## In2Al2PSbAs2 (Pm, monoclinic)
r2SCAN+D4 results
energy relative to the composition-weighted average of In2Al2PAs3 and In2Al2PSb3 in their Pmm2 forms: 19.11 meV atom⁻¹